Simulation summary

| formula | space group | case | functional | near-Fermi-level density of states (DOS, window half-width ≈ 0.4 eV) [states/eV per atom] |
|---|---|---|---|---|
| MgRh2In | Fm-3m, no. 225 | substitutional Ag on the Mg site, 25% Ag | HSE | 0.327 |
| RuCu4Al2 | I4mm, no. 107 | - | rMS-RPBEl | 0.663 |